First-principles data

| compound | space group | case | functional | remark | result |
|---|---|---|---|---|---|
| Pt6Ge3Si | C2/m | Au substituting for Pt (next to 3 Ge, 5 Pt and 2 Si), 1 in 18 | DFT (r2SCAN) | - | substitutional energy 1.01 eV |
| WMo2VTe8 | P-6m2 | - | DFT (r2SCAN) | - | largest on-site spin moment 1.239 μB |
| GaAl5As3Sb3 | #156 | Se_{As} center (next to 3 Al and 1 Ga), 1 out of 12 | DFT (LDA) | doubtful: it includes the strain energy of another functional's geometry | substitutional energy 0.08 eV |
| MgAc2O4 | #139 | (100)-oriented surface, d_slab = 3.9 Å | hybrid DFT (HSE06) | - | CBM depth below vacuum 1.27 eV |
| HfSbTe | #71 | (100)-oriented surface, d_slab = 9.6 Å | hybrid DFT (HSE06) | - | density of states within about 0.2 eV of the Fermi energy 0.087 states/eV per atom |
| AgCu5P | #123 | neutral V_{Cu} center (12-fold site), relative to the pure elements, supercell of 28 atoms | PET-OMAD-S (machine-learned potential) | - | energy of formation 0.98 eV |
| 2H-YCuO2 | P63/mmc | (11-20) surface, 7.0 Å film | DFT-PBEsol | - | CBM depth below vacuum 1.92 eV |
| InGa3Al8As12 | #8 | - | GFN1-xTB (tight binding) | - | bulk modulus K 65 GPa |